Simulation summary

crystal; symmetry; case; theory; remark; result
surface-fluorinated (-111)-oriented monoclinic HfO2 (fluorine areal density 18.3 nm⁻²); -; "surface O atom (bonded to 3 Hf; 3.2 Å below the adsorbate-free surface's top heavy atom; one of 3 alike) beside intact adsorbed HfCp(NMe2)3, surface concentration Γ = 0.76 nm⁻²"; r²SCAN+rVV10; "the surface is metastable, as it has a lower form; a bond of the surface opens"; "shortest O–Hf bond length 2.05 Å; longest O-Hf bond distance 2.18 Å"
gas-phase dissociative electron attachment e⁻ + Cu(OtBu) → Cu + OtBu⁻; -; -; CCSD(T)//ωB97X-D3(BJ); not checked against measurements; thermodynamic threshold (T = 0 K) 1.05 eV
niobium incorporated at one Si lattice site 3.2 Å beneath the Mo3Si(110) surface (Si-terminated); -; -; r²SCAN+rVV10 on rescaled rev-vdW-DF2 geometries; the same calculation in rev-vdW-DF2 missed its lab check on pure metals; substitution energy E_sub (Nb on the Si site, elemental solid reference states) 2.09 eV
aqueous conversion of [Au(C2H3N3)(H2O)]⁺ and C2H3N3 into [Au(C2H3N3)2]⁺ and H2O; -; ligand, in any protonation state: 1,2,4-triazole; ωB97M-V/SMD//B3LYP-D4 with 12 explicit outer waters; "this method missed its lab check; the method's mean absolute error on like measurements is 2.5 log units"; "log10 of the complex formation constant at 25 °C 6.9; standard-state reaction Gibbs free energy (25 °C) -39.4 kJ/mol"
threefold-coordinated Si atom bonded to two Si and one O, close to the Al2O3/Si(001) interface; -; 0.6 Å into the Si from interface 1, the upper (001) face of Si against Al2O3, total charge -1, reaction: Si-H → H in one of that atom's back bonds; r²SCAN + transition-state theory with a kT/h prefactor; "one path at one site in one model; a carrier stays in the bands, so the reacting atoms have another charge; the same calculation in HSE06 missed its lab check"; "decadic logarithm of the forward rate constant in 1/s, corrected for zero-point energy, at 125 °C -11.5; decadic logarithm of the forward rate constant in 1/s, corrected for zero-point energy, at 400 °C -1.3"
TaC; Fm-3m; Os solute, rich limits from the elemental reference phases or the onset of spontaneous vacancy formation, neglecting secondary compound phases; RPBE on r²SCAN geometries; not checked against measurements; "activation energy for interstitial diffusion at equilibrium under Ta-rich conditions, referenced to the most stable site 8.17 eV; activation energy for interstitial diffusion at equilibrium under C-rich conditions, referenced to the most stable site 8.59 eV"
pristine Au(111) slab; -; "band of the rock of CH3 bonded to Si (mixed with the antisymmetric Si-C stretch of CH3 bonded to Si; the 3rd highest in wavenumber of 3 such; 2 modes per cell) at the reacting site after the step SiMe3(NMe2) → SiMe3* + NMe2*, 1.2 nm² supercell"; r²SCAN+rVV10; "the real surface's full reconstruction is left out; the product may have lower forms"; fraction of the band's vibrational character from the assigned motion 73 %
EtSH adsorbed on α-cristobalite SiO2(101) with 4.9 OCH3 per nm²; -; coverage 0.61 per nm², reacted: split into C3H8S (with CH3 from the surface, unbound) and H (on O), 1 S-H bond opened; ωB97M-V//r²SCAN+rVV10; "not checked against measurements; other products may be lower"; energy change on reactive adsorption of the gas-phase molecule (negative if exothermic) -1.06 eV
H2(ads) → 2 H(ads) on Al/Rh-terminated RhAl(110), H precoverage 13.8 nm⁻²; -; 1.01 nm² surface supercell; optB88-vdW//rev-vdW-DF2; not checked against measurements; reaction energy relative to isolated adsorbed species, without coadsorbate interactions 0.09 eV
the reaction Ru(Me-amd)2(CO)2(g) + Al(CH3CH(CH2)CH3)3(g) → RuAl(s) + 3 CH3C(CH2)CH3(g) + 4/3 CH3CCH(g) + 4 HCN(g) + 2 CO(g) + 35/6 H2(g); -; Me-amd: N,N'-dimethylacetamidinate; RPBE//rev-vdW-DF2; this method missed its lab check, putting depositions too far uphill; "reaction energy without zero-point or thermal corrections 9.73 eV; reaction free energy at 200 °C with each gas at 1 bar -1.90 eV; reaction free energy at 300 °C with each gas at 1 bar -3.93 eV; reaction free energy at 400 °C with each gas at 1 bar -5.96 eV"
formation of HCO* and OH* from HCOOH* on molybdenum (110) precovered with (CH3)3CN at an areal density of 1.7 × 10¹⁴ cm⁻²; -; 1.75 nm² surface supercell; r²SCAN+rVV10//rev-vdW-DF2; "the same calculation in rev-vdW-DF2 missed its lab check on clean surfaces' barriers; any barrier to entering the layer is left out"; apparent activation energy relative to the gas-phase reactant -1.71 eV
clean GaAs(110) surface after uptake of 17.7 F atoms/nm²; -; removal of one surface atom as GaF3(g), surface unit cell of 1.35 nm²; RPBE//r²SCAN+rVV10; "not checked against measurements; a rebuilt layer, which a real surface needn't reach; an upper bound"; energy cost of removal at the easiest site found, with any ligands abstracted from the surface 1.60 eV
reaction Ir(cod)(Cp)* → Ir(cod)* + (Cp)* on Ir(211) precovered with 7.7 NH per nm²; -; 1.82 nm² cell, cod: 1,5-cyclooctadiene; rev-vdW-DF2; "this method missed its lab check on clean surfaces' barriers; an adsorbate's ring lies on the surface, and has nearly left its metal; a lower path may have been missed; DFT didn't follow the whole path"; reaction barrier measured from the adsorbed reactant 1.99 eV
step in which adsorbed RhCl(CO)2 and adsorbed Si react to give adsorbed Rh(CO)2 and adsorbed SiCl on Rh(100); -; -; optB88-vdW//rev-vdW-DF2; this method puts whole depositions too far uphill; reaction energy relative to isolated adsorbed species, without coadsorbate interactions -0.28 eV
bixbyite In2O3; Ia-3; Ti on In's site next to Zn on In's site, charge +1, spin 1/2, on the In site with 6 O at a mean 2.19 Å and the In site with 6 O at a mean 2.19 Å, about C1 symmetry, nucleus: Ti with 6 O at 1.88 to 2.16 Å, part of the defect, 5.7 Å from the atom with the most spin; r²SCAN on HSE06 geometries; "not checked against measurements; a lower, rearranged state exists"; CQ(⁴⁷Ti) -23.4 MHz
gas-phase ligand exchange Pt(acac)2 + BCl3 → Pt(acac)Cl + BCl2OC(CH3)(CHC(CH3)(O)); -; acac: acetylacetonate; ωB97M-V//ωB97X-D3(BJ); -; "Eckart transmission coefficient for the highest-energy transition state at 100 °C 1; Eckart transmission coefficient for the highest-energy transition state at 200 °C 1; Eckart transmission coefficient for the highest-energy transition state at 300 °C 1; Eckart transmission coefficient for the highest-energy transition state at 400 °C 1"
wurtzite GaN; P63mc; complex of a Zn atom occupying a Ga lattice site and an As atom occupying a N lattice site, most stable configuration of each charge state; hybrid DFT (HSE06); "the spin is unsure; not checked against measurements"; "trace of the relaxation volume tensor for q = +1, EF at the VBM 16.7 Å³; trace of the relaxation volume tensor for q = +1, EF at the CBM 22.8 Å³; sensitivity of the defect formation energy to biaxial tensile strain in the (001) plane, charge state +1, electron chemical potential at the VBM -268 meV/%; rate of change of the formation energy with uniaxial-stress tensile strain along [100], q = +1, Fermi energy at the valence band edge, lowest value over orientations -166 meV/%; max ∂E_form/∂ε for [100] uniaxial stress, tension positive, maximum taken over orientations, charge state q = +1, εF = VBM -54 meV/%"
luzonite Ga0.75Al0.25As; -; C atom occupying an Al lattice site, chemically ordered alloy; DD-RSH-CAM; "a charge may not be stable; this method missed its lab check"; "(0/+) level relative to the valence band maximum 1.26 eV; donor ionization energy (0/+) 0.63 eV; acceptor ionization energy (−/0) 1.47 eV; (−/0) level's depth below the conduction band minimum 0.42 eV"
ordered Hf0.5Zr0.5O2; Pc; La atom occupying a Zr lattice site, spin magnetic moments of 1 and 0 μB in charge states 0 and -1, respectively; HISS; "the same atoms are lower as another defect; such values missed their lab check"; "E_rel (q = 0, from the q = -1 geometry) 1.31 eV; S (q = 0, from the q = -1 geometry) 33; ħω_eff, charge state q = 0, along the 0/-1 configuration coordinate 35 meV; E_rel (q = -1, from the q = 0 geometry) 1.73 eV; S (q = -1, from the q = 0 geometry) 43; ħω_eff, charge state q = -1, along the 0/-1 configuration coordinate 36 meV"
H* on Al/Ni-terminated NiAl(110) with 4.9 Al(CH3)* per nm²; -; 1.64 nm² surface supercell; rev-vdW-DF2; this method missed its lab check on clean surfaces; E_f [reference species: H2(g)] -0.21 eV
hydroxylated (0001) surface of α-Al2O3 with a bridging OH density of 15.3 nm⁻²; -; "surface O atom (bonded to 2 Al, and to Ga of the adsorbate; accepting an H bond from O; 0.1 Å above the adsorbate-free surface's top heavy atom) beside the adsorbed product of the step O-H* + Ga2Cl6 → O-Ga2Cl5* + HCl, surface concentration Γ = 0.73 nm⁻²"; r²SCAN+rVV10; the product may have lower forms; "shortest O–Al bond length 1.79 Å; longest O-Al bond distance 1.97 Å; O–Ga bond length to the adsorbate 1.81 Å; H···acceptor distance of the hydrogen bond accepted from O 2.28 Å"
amorphous mixed oxide of indium, gallium and zinc in the atomic proportions 3:2:1; -; "O atom (neighbours Ga at 1.82 Å (which has 4 O), In at 2.13 Å (6 O), In at 2.19 Å (6 O); 3.36 Å from the defect) at an O vacancy (charge +2; the missing O was bonded to 1 In and 2 Ga; nearest metals In at 2.3 Å, Ga at 2.3 Å, Ga at 2.4 Å, In at 2.9 Å and In at 3.4 Å)"; r²SCAN with a full core hole; "such values missed their lab check; a learned potential made the glass; includes a lasting rearrangement of the glass"; "O K-edge XAS onset shift vs. the same atom in the defect-free structure -0.57 eV; centre-of-gravity shift of the O K-edge absorption spectrum with respect to the same atom in the defect-free cell 0.10 eV"
elementary step CF2C(O)CHC(CF3)O* → CF3C(O)CHC(CF)O* + F* on the Al/Cu-terminated θ-CuAl2(101) surface; -; -; rev-vdW-DF2; the saddle has no imaginary mode on a rigid slab; "length of the breaking C-F bond in the transition state 1.57 Å; q_Bader(ads) at the TS -3.00 e; E_ZPE(TS) − E_ZPE(IS) -0.08 eV"
H3PO4-assisted hydrolysis of the Si–O bond in Si(CH3)F2-OSiH3 (a low-k organosilicate cluster model) in aqueous solution; -; 3 added explicit waters, c(etchant) = 1 mol/L, along the associative path; ωB97M-V/C-PCM//B3LYP-D4; this method missed its lab check; "reactant-complex free energy at 25 °C, referenced to the free reactants 34.9 kJ/mol; activation free energy from the separated reactants to the first transition state (Si–O bond formation) at 25 °C 57.9 kJ/mol; Gibbs energy change from the separated reactants to the first intermediate (adduct) at 25 °C 54.7 kJ/mol; Gibbs energy ΔG of the 2nd intermediate (addition complex) relative to the infinitely separated reactants at 25 °C 62.2 kJ/mol; Gibbs energy ΔG at 25 °C of transition state 3 (silicon–oxygen bond cleavage accompanied by hydrogen transfer) referenced to infinitely separated reactants 62.9 kJ/mol; relative free energy of the product complex (PC) at 25 °C, with the sum of the isolated reactants set to zero 42.4 kJ/mol"